Calculated properties

Formula & Case & Theory & Remark & Core-level Si 2p3/2 binding energy (from the vacuum level of the adsorbate-free surface, calibrated to one measured line) [eV] & Core-level Si 2p3/2 binding-energy shift (relative to the substrate's own line) [eV] & Initial-state part of the Si 2p3/2 shift (relative to the substrate's own line) [eV] & Final-state (screening) part of the Si 2p3/2 shift (relative to the substrate's own line) [eV] \\
\hline
bare β-Si3N4(0001) & surface Si atom (bonded to 3 N, and to Ru of the adsorbate; 0.2 Å below the adsorbate-free surface's top heavy atom) beside intact adsorbed RuCp2, coverage 0.67 per nm² & r2SCAN ΔSCF on r2SCAN+rVV10 geometries & its lab check passed, but had no case like this; the surface is metastable, as it has a lower form; partly dissociated, with a bond stretched by over 18% & 106.37 & -0.44 & -0.03 & -0.41 \\